[PBE+U] monoclinic Ni9O10 (C2/m): energy of formation = -1.1 eV/atom
[DFT-r2SCAN] monoclinic LuCuS2 (Cm): net moment = 0.0 μB/atom